Co2Al3 (I4/mmm) by r2SCAN meta-GGA => lattice constant a 2.931 Å, lattice constant c 14.17 Å, density 5.423 g/cm³, mean distance to the nearest neighbour 2.435 Å
HfMoS2Te2 (P-3m1) by rVV10 => theoretical band gap 0.0 eV